Calculated properties

Cd2Zn4S3Se3 (space group P3m1), neutral vacant Zn site (site 4 of 4), 48 atoms per supercell / r2SCAN / calculated widest gap near the Fermi level 1.373 eV / calculated gap between filled and empty levels 0.000 eV
Ga2Al4P3As3 (space group Pm), neutral vacant Al site (site 1 of 4), 24 atoms per supercell / r2SCAN / mean outward shift of the defect site's first shell of neighbours 0.036 Å / largest shift of a host atom 0.257 Å